Computed values

1. SnGe7S2Se6 (Pm, no. 6): rev-vdW-DF2 formation energy -0.31 eV/atom
2. titanium molybdenum nitride TiMoN (I4_1md, no. 109): DFT-PBE formation energy -0.83 eV/atom
3. hafnium molybdenum nitride HfMo2N3 (P-6m2, no. 187): DFT-PBE formation energy -0.65 eV/atom
4. InTlAsBr (Fmmm, no. 69): PET-OMat-S (machine-learned potential) formation energy -0.35 eV/atom
5. Ga3PAsSb (P3m1, no. 156): DFT-PBEsol formation energy -0.23 eV/atom
6. Cd6GaBi intermetallic (R-3m, no. 166): DFT-PBE formation energy 0.08 eV/atom
7. Zr3CN (R-3, no. 148): DFT-PBE formation energy -1.16 eV/atom
8. Ga4PAsSb2 (R3m, no. 160): DFT-PBEsol formation energy -0.18 eV/atom
9. zinc blende NbN (F-43m, no. 216): DFT-PBE formation energy -0.75 eV/atom [observed: NbN (phase not stated): formation enthalpy -237.7 kJ/mol, or -1.232 eV/atom (298 K)]
10. SnCdS2 (P4mm): rev-vdW-DF2 formation energy -0.37 eV/atom
11. Pt4HfSi3 (Pm): DFT-PBEsol formation energy -0.76 eV/atom
12. ThCo2Sn2 intermetallic (P4/nmm, no. 129), magnetic ordering: ferromagnetic: DFT-PBEsol formation energy -0.38 eV/atom
13. ZnPbPSb (Pmm2): DFT-PBE formation energy 0.05 eV/atom
14. Sn2HfZrO6 (P4/mmm): LAK (remark: doubtful: it includes the strain energy of another functional's geometry) formation energy -2.61 eV/atom
15. AlB5N4P2 (Amm2, no. 38): r2SCAN+D3(BJ) (remark: doubtful) formation energy -0.19 eV/atom
16. AuAsO2 (R-3m, no. 166): MACE-MPA-0 (machine-learned potential) formation energy -0.57 eV/atom